1. adlayer of vtms on Al-terminated θ-CuAl2(001), 1.83 nm² cell, vtms: vinyltrimethylsilane, SiC5H12: optB88-vdW//rev-vdW-DF2 (remark: not checked against measurements) E_ads per adsorbate at 0.5 nm⁻² (average, negative = bound) -1.56 eV, E_ads per adsorbate at 1.1 nm⁻² (average, negative = bound) -1.62 eV, E_ads per adsorbate at 1.6 nm⁻² (average, negative = bound) -1.66 eV, E_ads per adsorbate at 2.2 nm⁻² (average, negative = bound) -1.68 eV, E_ads per adsorbate at 2.7 nm⁻² (average, negative = bound) -1.65 eV
2. extra La atom in amorphous hydrogenated SiC (SiC:H) containing 42% H, in the +1 charge state, mean over the most stable site of each cell: r²SCAN (remark: this method missed its lab check; the glass is a bond-switching model) minimum interatomic distance to La 2.17 Å
3. reaction Mo(C6H6)2* → Mo(cyclo[CCHCHCHCHCH])(C6H6)* + H* on Mo(110) precovered with 4.6 O per nm², lateral cell area: 1.75 nm²: r2SCAN+rVV10//rev-vdW-DF2 (remark: the same calculation in rev-vdW-DF2 missed its lab check on clean surfaces' barriers) intrinsic activation energy of the surface step, from the adsorbed reactant 0.77 eV, TS energy shift, covered minus clean surface, gas-referenced 0.20 eV
4. amorphous SiO2 slab bearing 4.1 OH per square nanometer of surface, loss peak (mostly the O-H stretch of OH bonded to Si; the lower in wavenumber of 2 such) in the infrared difference spectrum (after less before, reacting groups only, field normal to the surface, 20 cm-1 line width) of the step O-H* + SiH2I2 → O-SiH2I* + HI, A_cell = 1.5 nm²: r2SCAN+rVV10 (remark: such values missed their lab check in r2SCAN+rVV10; one small patch, and a learned potential made the glass; the product may have lower forms) harm. freq. 3832 cm⁻¹
5. hydroxylated m-ZrO2(-111), bridging OH coverage 4.5 nm⁻², reaction Hf(NMe2)4 → Hf(NMe2)3* + NMe2* (Hf(NMe2)4 = tetrakis(dimethylamido)hafnium), slab cell with a surface area of 1.33 nm²: optB88-vdW//r2SCAN+rVV10 (remark: r2SCAN+rVV10 missed its lab check on barriers) E_TS − E(separated reactants) -1.55 eV
6. reaction Ru(MeCp)* + O* → Ru(cyclo[C(CH2)CHCHCHCH])* + OH* on Ru(0001): rev-vdW-DF2 (remark: this method puts whole depositions too far uphill) reaction energy at infinite separation of the adsorbed species 0.66 eV
7. amorphous In-Ga-Zn oxide (In:Ga:Zn = 4:1:1), In atom (bonded to 5 O; 3.47 Å from the defect) at interstitial H (charge +1; as a hydroxyl; nearest metals Ga at 2.4 Å, In at 2.6 Å, In at 2.6 Å, In at 2.9 Å and Ga at 3.2 Å): r²SCAN (remark: not checked against measurements; a learned potential made the glass; without the cell's charged background, about 0.2 eV higher per unit of positive charge; with the core hole its sign may differ) initial-state ΔBE(In 1s) vs. the In mean in the defect-free film -0.31 eV, change in the atom's initial-state In 1s binding energy on introducing the defect 0.03 eV
8. P42/nmc tetragonal ZrO2 containing 3.12% zinc and 3.12% molybdenum on the metal sites, zero external stress, random alloy modelled by one Zr30ZnMoO64 SQS: LDA (remark: the same calculation in r2SCAN+rVV10 missed its lab check) mean static dielectric constant at fixed strain 39.5, lowest principal static κ at fixed strain 21.9, median principal value of the static relative permittivity tensor, constant strain 46.9, highest principal static relative permittivity at constant strain 49.7
9. polar orthorhombic (Pca21) ZrO2 with Ce on 12.5% of the cation sites, stress-free, one quasi-random Zr28Ce4O64 cell, uniform polarization reversal with the polar and spacer layers swapping roles: HSE06 on r2SCAN+rVV10 geometries (remark: not checked against measurements) activation barrier for ferroelectric switching 24.0 meV per formula unit
10. Si, substitutional germanium atom neighboring copper in an interstitial position (Ge(Si)–Cu(i)), charge +1, atom: Cu with 9 Si at 2.41 to 2.76 Å and 1 Ge at 2.78 Å, part of the defect: r2SCAN ΔSCF (remark: such values missed their lab check, which had only other elements; one k-point can split like atoms by about 0.3 eV) Cu 2p XPS chemical shift vs. interstitial Cu (q = +1) -0.04 eV, initial-state contribution to the Cu 2p core-level shift relative to interstitial Cu in charge state +1 -0.06 eV, final-state component of the Cu 2p CLS (vs. Cu_i with q = +1) 0.02 eV
11. a-In-Zn-O (cation ratio In:Zn = 1:2), O atom (bonded to 3 In and 1 Zn; 3.51 Å from the defect) at interstitial H (charge -1; as a hydroxyl; nearest metals Zn at 2.4 Å, Zn at 2.5 Å, In at 2.6 Å, In at 2.6 Å and In at 2.8 Å): HSE06 on r2SCAN geometries (remark: such values missed their lab check; a learned potential made the glass; it may ionize in a larger cell; metals trap two of the electrons, and in HSE06 such forms are almost never as stable as charge +1; includes a lasting rearrangement of the glass) ¹⁷O QCC (C_Q) 2.20 MHz
12. dissociation of adsorbed CuI into adsorbed Cu and I on Cu(111): harmonic transition-state theory on RPBE//rev-vdW-DF2 lg(k_fwd/s⁻¹) at 200 °C 10.7, lg(k_fwd/s⁻¹) at 300 °C 11.0, lg(k_fwd/s⁻¹) at 400 °C 11.2, log10 k_b (s⁻¹ per site, unit coverages) at 300 °C 11.4, reactive sticking coefficient at 300 °C (log10) 0.0
13. aqueous conversion of [Sn(HPO4)(OH)4(H2O)]²⁻ (octahedral, singlet, ligand bound by 1 phosphoryl O, protonated at phosphoryl O) to [Sn(HPO4)(OH)4]²⁻ (octahedral, singlet, ligand bound by 2 phosphoryl O, protonated at phosphoryl O), balanced by liquid water; ligand, in any protonation state: phosphate: ωB97M-V/SMD//B3LYP-D4 with no outer waters (remark: not checked against measurements) standard Gibbs energy difference (products − reactants) at 25 °C 3.4 kJ/mol
14. pristine am-InGaZnO4 surface, surface Ga atom (bonded to 4 O, and to C of the adsorbate; 0.9 Å below the adsorbate-free surface's top heavy atom) beside intact adsorbed MgCp2, areal coverage of 0.86 per square nanometer: r2SCAN ΔSCF on r2SCAN+rVV10 geometries (remark: its lab check passed, but had no case like this; one small patch, and a learned potential made the glass; partly dissociated, with a bond stretched by over 18%; its calibration, in a metal, may not carry over; at best metastable, as a reacted form is lower) Ga 2p3/2 binding energy (referenced to the vacuum level of the adsorbate-free surface, calibrated to one measured line) 1122.82 eV
15. the reaction CCHCCHC* → CCHC* + CHC* on Co(0001): rev-vdW-DF2 (remark: this method missed its lab check; the barrier may be too low, as DFT didn't follow the whole path) intrinsic activation energy of the surface step, from the adsorbed reactant 1.21 eV
16. the reaction SiICH3* → CH3* + SiI* on Si-terminated tetragonal MoSi2(112): optB88-vdW//rev-vdW-DF2 (remark: not checked against measurements; the surface itself rearranges) reaction energy at infinite separation of the adsorbed species -0.08 eV
17. CO2 on clean AlN(10-10), adsorbed as the whole molecule, 1.08 per square nanometre: r2SCAN+rVV10 shortest O-Al bond length between adsorbate and surface 1.98 Å, shortest C-N bond length between adsorbate and surface 1.38 Å, largest C-O bond length change upon adsorption 0.136 Å
18. Pd3P in Pnma, r2SCAN structure, axes c < a < b: r2SCAN+SOC Sharvin conductance per unit area through the (111) plane 0.419 ×10¹⁵ S/m²
19. pristine TiN(100), reaction MoCl5 → MoCl4* + Cl* at a full inhibitor layer of 1-hexyne (bound by BuCCH → C6H9* + ½ H2; 5.6 per nm²), less one molecule per cell,, in-plane cell area 1.78 nm², pressure of the gas 10 Pa: transition-state theory on r2SCAN+rVV10 (remark: not checked against measurements; from a constrained structure, not a true saddle; the inhibitors move aside, over an unknown barrier; the top may be a constrained point on the way into the layer; with estimated vibrations) base-10 logarithm of the reactive sticking coefficient, 400 °C 0.0
20. diffusion of O along the Σ9 (221)[1-10] symmetric tilt grain boundary of fcc Rh: RPBE (remark: the same calculation in r2SCAN missed its lab check) energy of the segregated solute minus that at its most stable site in bulk Rh -0.96 eV
21. HfSi in Pnma, hafnium interstitial (Hf(i)): PBEsol (remark: the same calculation in r2SCAN missed its lab check on diffusion in compounds; its lowest form is Hf on Si's site plus Si interstitial; a lower path may exist) E_m (∥ a) 1.75 eV, activation energy for diffusion along a (formation + migration), stoichiometric crystal at 300 °C 9.48 eV, migration energy along a, referenced to the lowest-energy metastable state on the migration path 0.41 eV, migration energy E_m (∥ b) 1.63 eV, b-axis diffusion activation energy, E_f + E_m, stoichiometric crystal at 300 °C 9.36 eV, activation energy for b-axis migration, measured from the lowest-lying metastable configuration on the path 0.29 eV
22. decomposition of adsorbed SiBrI3 to adsorbed SiI3 and adsorbed Br on silicon-terminated TiSi(210) (indexed with b < c < a): harmonic transition-state theory on optB88-vdW//rev-vdW-DF2 (remark: the same calculation in rev-vdW-DF2 missed its lab check on barriers; an adsorbate has partly split; it probably has a faster way to split; no saddle was found on the path) lg(k_fwd/s⁻¹) at 200 °C 10.7, lg(k_fwd/s⁻¹) at 300 °C 11.1, lg(k_fwd/s⁻¹) at 400 °C 11.5, log10 k_b (s⁻¹ per site, unit coverages) at 300 °C 4.7
23. adsorbate-free Ir(111), O atom (in MoO2; bonded to Mo) of the adsorbed product of the step MoO2Cl* → MoO2* + Cl* (earlier: MoO2Cl2 dissociates at its bond to Cl), areal coverage of 0.98 per square nanometer: RPBE ΔSCF on r2SCAN+rVV10 geometries (remark: not checked against measurements; the product may have lower forms) ΔBE(O 1s) vs. O bonded to Mo in MoO2Cl2(g) (adsorbate-free surface work function Φ added) -3.79 eV
24. [La(C2H4O7P2)(H2O)5]⁻ in aqueous solution, distorted dodecahedral, singlet, ligand bound by 3 phosphoryl O, protonated at alcohol O; ligand, in any protonation state: 1-hydroxyethane-1,1-diphosphonate: ωB97M-V/SMD//B3LYP-D4 with no outer waters intrinsic atomic orbital (IAO) charge of the La atom 1.70 e, intrinsic atomic orbital charge on the 1-hydroxyethane-1,1-diphosphonate ligand -3.15 e, mean net charge per inner-sphere water molecule in the intrinsic atomic orbital basis 0.09 e, IAO partial charge of the most positively charged hydrogen atom 0.427 e
25. amorphous HfO2 (6.7 OH nm⁻²) with co-adsorbed MoCl4 and Cl from MoCl5 dissociation, reaction MoCl4* + H2 → MoHCl3* + HCl, in-plane cell area 1.19 nm², pressure of the gas 10 Pa: transition-state theory on optB88-vdW//r2SCAN+rVV10 (remark: not checked against measurements; one patch of a glass that a learned potential made) lg(r_net / s⁻¹) per site, competing pathways excluded, T = 150 °C -11.5, lg(r_net / s⁻¹) per site, competing pathways excluded, T = 250 °C -8.5, lg(r_net / s⁻¹) per site, competing pathways excluded, T = 350 °C -6.6, lg(r_net / s⁻¹) per site, competing pathways excluded, T = 450 °C -5.3
26. amorphous Al2O3 surface bearing 7.2 OH groups per nm², reaction [C8H17S]* + MoCl5 → Cl* + [C8H17S]MoCl4 at a full inhibitor layer of 1-octanethiol (bound by OctSH + OH* → C8H17S* + H2O; 4.5 per nm²), in-plane cell area 1.11 nm², pressure of the gas 10 Pa: transition-state theory on rev-vdW-DF2//r2SCAN+rVV10 (remark: not checked against measurements; from a constrained structure, not a true saddle; one patch of a glass that a learned potential made; the separated products may be too high; the slab has a lower form; the top may be a constrained point on the way into the layer; with estimated vibrations) lg(r_net / s⁻¹) per site, competing pathways excluded, T = 250 °C -5.3, lg(r_net / s⁻¹) per site, competing pathways excluded, T = 400 °C -4.2, lg(r_net / s⁻¹) per site, competing pathways excluded, T = 550 °C -3.5
27. gaseous [La(NEt2)3]2: PBE0-D3(BJ) shortest center-to-ligand La-N distance 2.274 Å, largest La-N separation between central La and a ligand N 2.575 Å, IAO charge on the central La 1.07 e, Bader partial charge on the La centre 2.02 e, M···M distance (M = central atom) 3.844 Å
28. gas-phase dissociative electron attachment e⁻ + VCl3(NHMe) → VCl2(NHMe) + Cl⁻: B2GP-PLYP-D3(BJ)//ωB97X-D3(BJ) (remark: not checked against measurements; spin-contaminated) minimum energy thermochemically required for the reaction at 0 K -0.51 eV
29. B2 AlRh: PBEsol + Boltzmann transport with electron-phonon scattering (remark: the same calculation in r2SCAN missed its lab check on Hall coefficients for a constant mean free path) ordinary Hall coefficient for ω_cτ ≪ 1 at 295 K (R_H < 0 for electrons) 2.15 ×10⁻¹⁰ m³/C, lattice-scattering-limited Hall mobility at 295 K 51 cm²/(V s)
30. wurtzite GaN with 33.3% Sc on the cation sublattice, cell relaxed to zero stress, single Ga32Sc16N48 SQS, lowest-energy polarization inversion path found with no imposed uniformity, 48 f.u.: HSE06 on r2SCAN+rVV10 geometries (remark: not checked against measurements) activation barrier for ferroelectric switching 80.9 meV per formula unit
31. 4H-CSi, magnesium atom occupying a silicon lattice site neighboring a vacant carbon site (MgSi–VC), 4H polytype, charge -1, spin 1/2, on the hexagonal site of C and the quasi-cubic site of Si, about Cs symmetry, nucleus: Si with 3 C at 1.88 Å, with the most spin: r2SCAN on HSE06 geometries site spin magnetisation (Voronoi-cell integration) 0.396 electrons
32. a-In-Zn-O (cation ratio In:Zn = 1:1), In atom (neighbours O at 2.07, 2.11, 2.13, 2.16 and 2.39 Å; H at 2.43 Å; nearest metal Zn at 2.99 Å; 2.43 Å from the defect) at interstitial H (charge 0; as H on metal; nearest metals Zn at 1.7 Å, In at 2.1 Å, In at 2.4 Å, In at 3.0 Å and In at 3.3 Å): LAK on r2SCAN geometries (remark: a learned potential made the glass; the structure isn't a minimum in HSE06; this form is never the stable one in HSE06) s-orbital spin population in the atom's PAW sphere -0.003 electrons, on-site p spin magnetisation within the PAW radius -0.003 electrons, d-orbital spin population in the atom's PAW sphere 0.001 electrons